Computed values

| formula | space group | system | theory | result |
|---|---|---|---|---|
| FePdPt2 | P4/mmm, no. 123 | -1.5% [110] uniaxial strain | LDA+SOC | density of states within about 0.2 eV of the Fermi energy 1.210 states/eV per atom; maximum local spin moment 3.061 μ_B; largest single-atom μ_orb (magnitude) 0.089 μ_B |
| AgNb | P4/nmm, no. 129 | - | TM | density of states within about 0.2 eV of the Fermi energy 0.784 states/eV per atom |
| As3GaP2Sb4 | Imm2, no. 44 | - | DFT-r2SCAN | density of states within about 0.2 eV of the Fermi energy 0.309 states/eV per atom |
| Ir2TaZr5 | P-4m2, no. 115 | in the Ti5TaIr2 lattice | DFT-PBEsol | density of states within about 0.2 eV of the Fermi energy 0.824 states/eV per atom |
| Al2GaN2P | P3m1, no. 156 | - | DFT-HSE06 | density of states within about 0.2 eV of the Fermi energy 0.038 states/eV per atom |
| F6NbZn | P312, no. 149 | pressurized to 20 GPa | rSCAN | density of states within about 0.2 eV of the Fermi energy 1.149 states/eV per atom |
| TaWN2 | Pmc21 | on the lattice of TaNbN2 | OFR2 | density of states within about 0.2 eV of the Fermi energy 0.599 states/eV per atom |
| Au6ScZr | P4/mmm, no. 123 | in the ScZrRh6 lattice | r2SCAN+SOC | density of states within about 0.2 eV of the Fermi energy 0.763 states/eV per atom |
| AgSn2Te3 | Immm, no. 71 | - | DFT (LDA) | density of states within about 0.2 eV of the Fermi energy 0.365 states/eV per atom; shear modulus (VRH average) 24.61 GPa; aggregate Young's modulus Y (VRH) 64.81 GPa; Voigt-Reuss-Hill Poisson ratio ν_VRH 0.317; longitudinal acoustic velocity (polycrystalline average) 3.542 km s⁻¹; transverse sound velocity v_t of the polycrystalline aggregate 1.834 km s⁻¹ |
| Pt3Rh | Pm-3m, no. 221 | pressurized to 6 GPa | WC | density of states within about 0.2 eV of the Fermi energy 1.781 states/eV per atom; average Fermi velocity 3.223 10⁵ m/s |
| AuIn4Pd | P4/mmm, no. 123 | - | DFT-HSE06 | density of states within about 0.2 eV of the Fermi energy 0.296 states/eV per atom; shear modulus (VRH average) 33.28 GPa; aggregate Young's modulus Y (VRH) 87.40 GPa; elastic tensor component C11 124.2 GPa; elastic tensor component C12 53.13 GPa; elastic tensor component C13 58.64 GPa |
| B2Rh2Y | Fddd, no. 70 | - | AM05 | density of states within about 0.2 eV of the Fermi energy 0.433 states/eV per atom |